According to r2SCAN+U, CoGe(BO3)2 (space group R-3) (remark: the magnetic order is undecided) has a site magnetic moment (max.) of 2.66 μ_B, a magnetisation μ$_{0M}$ of 0.40 T and an energetic preference for ferromagnetism over the lowest-lying alternative ordering of 0.0 meV per magnetic atom.
At the r2SCAN+rVV10 level, tetragonal CsCuCl$_{3}$ (space group I4/mcm) shows a formation energy from the elements of -1.47 eV/atom.